First-principles data

rutile SnO2 (P42/mnm), +3% shear strain between [100] and [001] / PBEsol / energy relative to the unstrained cell: 3.051 meV/atom / shear stress: 2.654 GPa
TiV2O5 (Cmcm) / r2SCAN / energy of formation: -2.89 eV/atom